Computed values

formula, space group, system, functional, total spin magnetic moment of the cell [Bohr magnetons]
GeSn3Si2N8, C2, "neutral Sn vacancy (site 2 of 2), 28-atom cell", DFT (PBEsol), 4